First-principles data

crystal, space group, method, result
Mg(BF4)F, Cmc21, r²SCAN+rVV10, enthalpy of formation -3.39 eV per atom
Y(CO3)Cl, P-6m2, DFT (r2SCAN), mass density 2.82 g/cc; decomposition energy ΔE_d (compound minus competing phases) 34 meV atom⁻¹; cohesive energy 6.03 eV per atom
LaCuGe2, "Cmcm, No. 63", DFT (r2SCAN), cell volume per atom 20.1 A^3/atom
KAlBr4, Pnna, DFT (r2SCAN), mass density 3.11 g/cc; decomposition energy ΔE_d (compound minus competing phases) -46 meV atom⁻¹; cohesive energy 3.22 eV per atom
Lu3Sc2Ga3O12, Ia-3d, hybrid DFT (HSE06), calculated direct gap E_g^dir 5.54 eV
BaZnPF, "P4/nmm, No. 129", r²SCAN+rVV10, mass density 5.24 g/cc; decomposition energy ΔE_d (compound minus competing phases) -17 meV atom⁻¹; cohesive energy 4.22 eV per atom
Hg2I2ClF, "Cm, No. 8", hybrid DFT (HSE06), calculated direct gap E_g^dir 2.90 eV
CaAl2Si2, "P-3m1, No. 164", DFT (PBEsol), electrical resistivity due to phonon scattering at 300 K along the least resistive direction 31.39 μΩ cm; ρ_max/ρ_min over crystal directions 1.90; phonon contribution to the electrical resistivity at 77 K (Ziman formula) 4.48 μΩ cm; phonon-limited (1/ρ)(dρ/dT) at T = 300 K 0.39 % per K; Drude scattering time τ at 300 K 22.8 fs; Drude plasma frequency ω_p from PBEsol 2.40 eV